[r2SCAN] rutile (TiO2), F_O-Mg_Ti, charge state -1 (remark: such values missed their lab check): initial-state ΔBE(O 1s) vs. defect-free crystal (single atom at r = 4.2 Å from defect center) = 0.20 eV, initial-state ΔBE(O 1s) vs. defect-free crystal (single atom at r = 4.7 Å from defect center) = 0.16 eV
[r²SCAN+rVV10] HNMe2 adsorbed on bare tetragonal SrTiO3(001), TiO2-ended, undissociated, 0.83 molecules/nm² (remark: the real surface's reconstruction is left out): q_ads (Bader, net) = 0.10 e, vacuum level shift ΔE_vac due to adsorption = -0.69 eV
[r²SCAN molecular dynamics] chlorinated monoclinic HfO2(-111), with 2.3 terminal Cl and 6.9 bridging Cl per nm², one impact of a neutral 25 eV Ar atom, incident along the normal, aimed at a point 0.1 Å from the middle of the widest gap between the top atoms, on a line that passes 0.14 Å from O 0.6 Å below the top and 1.89 Å from Hf 0.1 Å below the top, slab at 0 K, depths below the host's highest atom, negative above it (remark: one trajectory, not a mean): distance of the incident particle from the nearest target atom 39.9 fs into the simulation = 1.76 Å, distance of the incident particle from the nearest target atom 41.8 fs into the simulation = 1.74 Å, distance of the incident particle from the nearest target atom 86.1 fs into the simulation = 2.33 Å, distance of the incident particle from the nearest target atom 158.7 fs into the simulation = 2.95 Å, distance of the incident particle from the nearest target atom 221.7 fs into the simulation = 3.44 Å, distance of the incident particle from the nearest target atom 263.7 fs into the simulation = 4.13 Å
[RPBE//rev-vdW-DF2] the reaction Rh(EtCp)(CO)2(g) + 0.4565 (CH3)3CNH2(g) → Rh(s) + 1.196 cyclo[C(CHCH3)CHCHCHCH](g) + 2 HCHO(g) + 0.4565 HCN(g) (remark: this method missed its lab check, putting depositions too far uphill): reaction energy (electronic) = 3.41 eV, free energy change of the reaction at 200 °C, 1 bar of each gas = 1.51 eV, free energy change of the reaction at 300 °C, 1 bar of each gas = 1.18 eV, free energy change of the reaction at 400 °C, 1 bar of each gas = 0.84 eV
[r2SCAN] am-In2O3, O atom (bonded to 3 In; to 4 In without the defect; 3.04 Å from the defect) at interstitial H (charge -1; as H on metal; nearest metals In at 1.9 Å, In at 2.1 Å, In at 2.9 Å, In at 3.3 Å and In at 3.4 Å) (remark: not checked against measurements; a learned potential made the glass; usually not the lowest form at this charge; without the cell's charged background, about 0.2 eV higher per unit of positive charge; with the core hole its sign may differ): O 1s binding energy shift in the initial-state approximation, relative to the O mean in the pristine film = -0.28 eV, O 1s binding energy shift in the initial-state approximation, relative to the same atom without the defect = -0.29 eV
[TASK] O vacancy with 2 N in place of 2 O beside it near the interface of HfO2 on Si(001), 0.3 Å into the amorphous HfO2 from interface 1, the upper (001) face of silicon against HfO2 (remark: one site in one model; shallow levels aren't counted; the defect moves or rebonds away from this site; includes a wider rearrangement of the stack): single stable charge state over the full range of E_F in the Si gap = 0.00 e
[binary-encounter-Bethe (BEB) theory on G0W0 levels//ωB97X-D3(BJ)] gaseous AlCl(NHtBu), name: (tert-butylamido)chloroaluminium (remark: this method missed its lab check): maximum total electron-impact ionization cross section = 20.8 Å²
[G0W0@ωB97X-D3(BJ)//ωB97X-D3(BJ)] gaseous CoCl2(NHMe2), name: dichloro(dimethylamine)cobalt (remark: not checked against measurements): binding energy of occupied level 7, counted from the highest, with levels of like energy grouped = 11.4 eV, binding energy of occupied level 8, counted from the highest, with levels of like energy grouped = 11.5 eV, binding energy of occupied level 9, counted from the highest, with levels of like energy grouped = 11.6 eV, binding energy of occupied level 10, counted from the highest, with levels of like energy grouped = 11.7 eV, binding energy of occupied level 11, counted from the highest, with levels of like energy grouped = 11.9 eV, binding energy of occupied level 12, counted from the highest, with levels of like energy grouped = 12.2 eV